DFT results

Si on the Al site at the (101)[010] symmetric tilt grain boundary in θ-CuAl2, on an Al site at a distance of 1.6 Å from the grain boundary plane, 1 solute atom per 0.92 nm² of boundary / r2SCAN (remark: not checked against measurements; a lower structure of the clean boundary exists) / segregation energy from a substitutional site in bulk CuAl2 (negative if bound): 0.32 eV